Simulation summary

Calculations on a (201) slab of Ag₇Al (space group P4/mmm) (slab: large) with BEEF-vdW, on RPBE's structures yield a BEEF-vdW-computed energy of adsorption for H₂O of -0.22 eV, a BEEF-vdW-computed energy of adsorption for NH₃ of -0.54 eV and a BEEF-vdW adsorption energy difference (H₂O minus NH₃) of 0.315 eV.
Calculations on a (001) slab of YbAu₃ (space group Pmmn) with DFT-PBEsol yield a surface energy γ of 0.91 J m-2.
With r²SCAN+D4, we obtain for GeSiSe₃ (space group C2/m) an exfoliation energy per unit area of 16.9 meV/Å^2.
With DFT-HSE06, we obtain for PrMoN₂ (space group Pnma) (remark: 4f levels left out) a theoretical band gap Eg of 0.00 eV.
Calculations on LaPd₆Te₂ (space group I4mm) with DFT-r2SCAN yield an incompressibility of 92 GPa.
With DFT-HSE06, we obtain for ZnAlSbS (space group R3m) a theoretical band gap Eg of 0.66 eV.
Calculations on Pt₉Ag₁₇Hg (space group R3m) with DFT-r2SCAN yield a mass density of 14.18 g/cm3, a formation energy with respect to competing phases of 11 meV per atom, an E_coh per atom of 3.77 eV atom⁻¹ and a DOS(EF) of 0.37 per eV per atom.
With r²SCAN+rVV10, we obtain for BaPd₂Bi₂ (space group P2₁/m) a net spin moment of 0.00 μ_B/atom.
Calculations on Ba2HgI6 (space group P21/c) with G0W0 with spin-orbit coupling yield a theoretical band gap Eg of 3.16 eV.
With DFT-r2SCAN, we obtain for Li₂Ag₅Cd (space group Pbam) an average volume per atom of 16.9 Å3/atom.
With DFT-r2SCAN, we obtain for the (101) surface of Ni4Sn3Si (space group P21/m) (no spin) a workfunction of 4.44 eV.
Calculations on V_Bi⁰ in Bi₁₀Te₃ (space group R3̄m) with r²SCAN+rVV10 yield a total magnetic moment difference (cell with one vacancy minus perfect cell) of 0.00 Bohr magnetons.